Computed values

## NiZnSi (space group Pmmm, #47)
HSE06 results
volume: 14.0 Å³ per atom

## GeSi2C3 (space group P3m1, #156), constrained to the TiSi2C3 lattice
r2SCAN results
calculated band gap: 1.89 eV

## Ag2InGaO4 (space group Pnnm, #58)
PET-MAD-S 1.6+D3(BJ) (machine-learned potential) results
lowest optical phonon at the zone centre (negative if imaginary): 23.78 cm⁻¹
mean lattice thermal conductivity at 300 K: 10.97 W/(m K)
mean lattice thermal conductivity at 300 K with a single isotope of each element: 11.04 W/(m K)

## Hg2Zn2S3Se (space group R3m, #160)
PET-OMAD-S (machine-learned potential) results
bulk modulus: 62 GPa

## Nb3Mo3Al2 (space group Pmm2)
r2SCAN results
density of states within about 0.2 eV of the Fermi level: 0.904 states/eV per atom

## LaHfAs (space group P4/nmm)
HSEsol results
calculated band gap: 0.00 eV

## LaSc2NSe2 (space group P-3m1, #164)
HSE06 results
lowest optical phonon at the zone centre (negative if imaginary): 96.42 cm⁻¹

## MgB2GeN4 (space group I-42m, #121)
M06-2X results
calculated smallest direct gap: 7.301 eV

## MgSc2SnN4 (space group I-42m, #121)
PET-OMat-S+D3(BJ) (machine-learned potential) results
bulk modulus: 131 GPa

## Al5NP4 (space group Imm2, #44)
PBEsol results
hole mass (harmonic mean over directions): 0.434 m_e
shear modulus (Hill average): 51.27 GPa
Young's modulus (Hill average): 130.7 GPa
Poisson's ratio (Hill average): 0.275
Vickers hardness (empirical estimate): 7.742 GPa

## NaLi2As (space group R3m)
MACE-MPA-0 (machine-learned potential) results
remark: without LO-TO splitting
highest zone-center phonon frequency: 421 cm⁻¹

## CsNaY2Se4 (space group P-6m2)
PBEsol results
long-wavelength refractive index (mean over directions): 2.458
birefringence (extraordinary less ordinary index): -0.230

## MgCdO2 (space group Pmmn)
r2SCAN results
calculated smallest direct gap: 2.198 eV

## NaGaSe2 (space group I-42d, #122)
r²SCAN+D3(BJ) results
formation energy: -1.02 eV per atom

## Ag2SnGeTe4 (space group Fmm2, #42)
SCAN+rVV10 results
density of states within about 0.2 eV of the Fermi level: 0.088 states/eV per atom

## YRhCoP2 (space group I-4m2, #119), constrained to the CaRhCoP2 lattice
r2SCAN results
lowest optical phonon at the zone centre (negative if imaginary): 119.3 cm⁻¹

## InSbTe2 (space group P4/mmm, #123)
PBEsol results
volume: 30.0 Å³ per atom

## fcc gold
PBEsol results
density of states within about 0.2 eV of the Fermi level: 0.285 states/eV per atom
mean Fermi velocity: 13.34 10⁵ m/s
Drude plasma energy (mean over directions): 8.930 eV
resistivity times mean free path, ρλ (mean over directions): 8.359 10⁻¹⁶ Ω m²
expt.: plasma energy 9.06 eV (Drude fit to measured dielectric function)

## Al2GeO5 (space group Cmcm, #63)
rigid-ion Morse (force field) results
remark: doubtful: it relaxed to a cell whose proportions differ from the given one's by over 8%
shear modulus (Hill average): 95.60 GPa
Young's modulus (Hill average): 248.6 GPa
Poisson's ratio (Hill average): 0.300
longitudinal speed of sound in a polycrystal: 8.740 km/s
transverse speed of sound in a polycrystal: 4.670 km/s
elastic Debye temperature: 726.1 K

## CuAlTe2 (space group R3m), +3% uniaxial strain along [1-100]
PBEsol results
lowest optical phonon at the zone centre (negative if imaginary): 37.77 cm⁻¹

## Ti4NiGaC2 (space group P-6m2)
LDA results
formation energy: -0.69 eV per atom

## ordered Zr0.25Ti0.75C (space group Pmmm, #47)
PBEsol results
formation energy: -0.87 eV per atom

## ordered Ba0.2Ca0.8O (space group C2/m, #12)
PBEsol results
elastic Debye temperature: 509.9 K

## ordered W0.5Mo0.5C (space group P-6, #174)
HSE06 results
calculated band gap: 0.00 eV
expt.: W0.5Mo0.5C (hexagonal, P-6m2): band gap 0 eV (a metal, no gap)